DFT results

spinel Rh2CuS4 by PET-OMat-S (machine-learned potential) -> heat of formation -0.5 eV/atom
Sn2Si3Ge11 (Pm) by r2SCAN+rVV10 -> heat of formation 0.1 eV/atom
Hf3ZrO8 (I-42m) by SevenNet-0 (machine-learned potential) -> heat of formation -3.5 eV/atom
V2Al5 (P4/mbm) by DFT (PBE) (remark: doubtful: it includes the strain energy of another functional's geometry) -> heat of formation -0.2 eV/atom
SiC2 (P-3m1) by rev-vdW-DF2 (remark: doubtful: it includes the strain energy of another functional's geometry) -> heat of formation 0.4 eV/atom
TiO2(B) by DFT (PBE) -> heat of formation -3.1 eV/atom [experiment: TiO2 (phase not stated): formation enthalpy = -944.7 kJ/mol (298 K)]
SnMgTiTe4 (R3m), sheet, 1 layer by DFT-LDA (remark: doubtful: it includes the strain energy of another functional's geometry) -> heat of formation -0.4 eV/atom
InAl2ScN4 (Cm) by PET-OMat-S (machine-learned potential) -> heat of formation -0.9 eV/atom
Ag4Mg3Li (Im-3m) by PET-OMat-S (machine-learned potential) -> heat of formation -0.2 eV/atom
ZrHf2Se6 (C2/m), freestanding sheet, 1 layer thick by DFT-LDA (remark: doubtful: it includes the strain energy of another functional's geometry) -> heat of formation -1.3 eV/atom
cubic InN by DFT-LDA -> heat of formation -0.2 eV/atom [experiment: InN (P63mc): formation enthalpy = -4.8 kcal/mol (298 K)]
Bi4S3Te3 (Cm) by DFT (PBEsol) -> heat of formation -0.3 eV/atom
2H-SiC (P63mc) by DFT (PBE) (remark: doubtful: it includes the strain energy of another functional's geometry) -> heat of formation -0.3 eV/atom [experiment: SiC (3C, F-43m): formation enthalpy = -62.7 kJ/mol (298 K)]
NbTaTiC3 (Imm2) by MACE-MPA-0 (machine-learned potential) -> heat of formation -0.7 eV/atom
GaInPSb (Cm) by WC -> heat of formation -0.1 eV/atom
SnZrS4 (C2/m) by r2SCAN+rVV10 -> heat of formation -1.2 eV/atom